DFT results

According to r²SCAN+rVV10, tetragonal TlCdGaS₄ [I4̄] has a net magnetic moment of 0.0 μB per atom. According to r²SCAN, Na2Al2Si3O10 [P-1] has a density of 3.26 g/cm³, an energy above competing phases of 27 meV/atom and a cohesive energy of 6.01 eV/atom. At the r²SCAN+rVV10 level, tetragonal KLi₂TaTe₄ [I4̄2m] shows a volume of 32 Å³ per atom. According to r²SCAN, monoclinic MoIrPd [P2/m] has a formation energy of -0.2 eV per atom. At the HSE06 with PBEsol spin-orbit and vibrational shifts level, Cu₂O:Li ([Li] = 10^17 cm⁻³, growth temperature 600 °C, anion share 0.65) shows an acceptor level of 0.145 eV. According to HSE06, rhombohedral BiGaO₃ [R3̄] has a calculated band gap of 4.2 eV. According to HSE (33% exact exchange) defect and phase energies in mass action, zinc-doped GaAs with a dopant concentration of 10^18.1 cm⁻³, annealed at 500 °C after growth at 750 °C, an anion share of 0.2 and a hydrogen partial pressure of 10^−2 bar has a supersaturation of -0.548 eV. According to r²SCAN, against HSE06's band edges, Sc_Hf in orthorhombic Hf₂ON₂ [Iba2] has a defect's acceptor level, above the valence-band top of 0.24 eV and a defect's deepest level, from the nearer band edge of 0.24 eV.